When the fifth transition state in the aqueous cleavage of the Ti-O bond of Ti(OSiH3)2(OH)-OSiH3 (a cluster model of a silicate of Ti) by H2O2 (keeping its O-O bond) (3 further explicit waters, etchant at 1 mol/L, a path on which the metal first binds the new group; at this point: Ti-O breaks) is calculated with ωB97M-V/SMD//B3LYP-D4, the Ti-O Wiberg bond order (bond to the leaving group) is 0.10, the intrinsic atomic orbital charge on the central Ti is 1.42 e and the intrinsic atomic orbital charge on the leaving O is -0.86 e.

When transition state 2 of the aqueous-phase TiF₃-OTi(OH)₃ + HF reaction (Ti–O scission, cluster model of TiO₂) (3 further explicit waters, etchant at 1 mol/L, a path on which the metal first binds the new group; at this point: H transfer) is calculated with ωB97M-V/SMD//B3LYP-D4, the Ti-O Wiberg bond order (bond to the leaving group) is 0.46, the intrinsic atomic orbital charge on the central Ti is 1.64 e and the intrinsic atomic orbital charge on the leaving O is -0.77 e.

When the second transition state for Ti–O bond cleavage by aqueous F⁻ in the TiO₂ cluster model Ti(OH)₃-OTi(OH)₃ (4 further explicit waters, etchant at 1 mol/L, a path on which the metal first binds the new group; at this point: Ti-O breaks) is calculated with ωB97M-V/SMD//B3LYP-D4, the Ti-O Wiberg bond order (bond to the leaving group) is 0.08, the intrinsic atomic orbital charge on the central Ti is 1.41 e and the intrinsic atomic orbital charge on the leaving O is -0.72 e.

When the first intermediate in the aqueous cleavage of the Ti-O bond of Ti(OH)3-OTi(OH)3 (a cluster model of TiO2) by H2SO4 (3 further explicit waters, etchant at 1 mol/L, its parts already together, a path on which the metal first binds the new group; at this point: with the bond whole and a new group other than water on the metal) is calculated with ωB97M-V/SMD//B3LYP-D4, the Ti-O Wiberg bond order (bond to the leaving group) is 0.68, the intrinsic atomic orbital charge on the central Ti is 1.41 e and the intrinsic atomic orbital charge on the leaving O is -0.69 e.